DFT results

CoAl (Pm-3m, cubic), constant hydrostatic P = −2 GPa, tension ∥ [111], other σij relaxed, σ and ε referenced to the state under P alone by r²SCAN (remark: run without spin, though a magnetic state lies lower at the highest stress) → deformation enthalpy at 30% elongation 494.4 meV atom⁻¹, deformation enthalpy at 32.5% elongation 544.0 meV atom⁻¹
NbN (Fm-3m, cubic), constant hydrostatic P = −2 GPa, tension ∥ [100], other σij relaxed, σ and ε referenced to the state under P alone by r²SCAN (remark: in r2SCAN the structure is unstable, or nearly so, even before it's strained) → deformation enthalpy at 1% elongation 2.0 meV atom⁻¹, deformation enthalpy at 2.5% elongation 11.6 meV atom⁻¹, deformation enthalpy at 5% elongation 40.6 meV atom⁻¹, deformation enthalpy at 7.5% elongation 79.8 meV atom⁻¹, deformation enthalpy at 10% elongation 124.3 meV atom⁻¹, deformation enthalpy at 12.5% elongation 170.9 meV atom⁻¹
PtAl2 (Fm-3m), fluorite-type structure, under a constant hydrostatic tension of 2 GPa, in tension along [111], other stresses relaxed, stress and strain counted from the hydrostatic state by r²SCAN → deformation enthalpy at 15% elongation 121.2 meV atom⁻¹
TiAl (P4/mmm), L10 structure, under a constant hydrostatic tension of 2 GPa, in tension along [001], other stresses relaxed, stress and strain counted from the hydrostatic state by r²SCAN (remark: past the first instability in r2SCAN) → deformation enthalpy at 35% elongation 590.7 meV atom⁻¹, deformation enthalpy at 37.5% elongation 656.7 meV atom⁻¹, deformation enthalpy at 40% elongation 722.3 meV atom⁻¹, deformation enthalpy at 42.5% elongation 786.8 meV atom⁻¹